{"formula": "non-crystalline InGaZnO₄", "case": "Zn atom (bonded to 4 O; to 5 O without the defect; 2.34 Å from the defect) at interstitial H (charge +1; as a hydroxyl; nearest metals Zn at 2.3 Å, Zn at 2.3 Å, Zn at 2.6 Å, Zn at 2.6 Å and In at 2.8 Å)", "xc": "r²SCAN", "remark": "not checked against measurements; a learned potential made the glass; without the cell's charged background, about 0.2 eV higher per unit of positive charge; with the core hole its sign may differ", "Zn 1s XPS binding energy shift (initial-state approximation) referenced to the mean of all Zn sites in the defect-free film [eV]": 0.38, "Zn 1s binding energy shift in the initial-state approximation, relative to the same atom without the defect [eV]": 0.12}